First-principles data

crystal & symmetry & system & theory & remark & result \\
\hline
CuS$_{2}$ & No. 58 & r2SCAN cell and atomic positions, with b > a > c & LAK & - & ballistic-limit conductance per cross-sectional area, current crossing the (001) plane 0.578 ×10¹⁵ S/m²; ballistic-limit conductance per cross-sectional area, current crossing the (100) plane 0.711 ×10¹⁵ S/m²; ballistic-limit conductance per cross-sectional area, current crossing the (010) plane 0.493 ×10¹⁵ S/m²; ballistic-limit conductance per cross-sectional area, current crossing the (110) plane 0.663 ×10¹⁵ S/m²; ballistic-limit conductance per cross-sectional area, current crossing the (101) plane 0.609 ×10¹⁵ S/m²; ballistic-limit conductance per cross-sectional area, current crossing the (011) plane 0.578 ×10¹⁵ S/m² \\
wurtzite Al0.75Sc0.25N with Ga on 33.3% of the cation sites & - & stress-free, one quasi-random Al20Ga16Sc12N48 cell & DFT-LDA & the same calculation in HSE06 missed its lab check & calculated bandgap (counting any defect levels) 3.32 eV \\
monoclinic HfO$_{2}$ of space group P21/c doped with Al (12.5% of cation sites) and Ti (6.25% of cation sites), compensated by vacancies on 3.12% of O sites & - & zero stress, one Hf$_{26}$Al$_{4}$Ti$_{2}$O$_{62}$ special quasirandom structure (SQS) & DFT-LDA & not checked against measurements; the polar phase is strongly distorted & energy difference from the polar Pca2_1 phase, E − E(Pca2_1) -64.4 meV per formula unit \\
Na–As pair (neutral atoms, isolated) & - & μ < 0 if As is δ−, lowest-energy electronic solution found & scalar-relativistic r2SCAN & - & dipole moment at R = 1.1 Å -5.02 D; dipole moment at R = 1.2 Å -5.11 D; dipole moment at R = 1.3 Å -5.15 D; dipole moment at R = 1.4 Å -5.17 D; dipole moment at R = 1.5 Å -5.20 D; dipole moment at R = 1.6 Å -4.47 D \\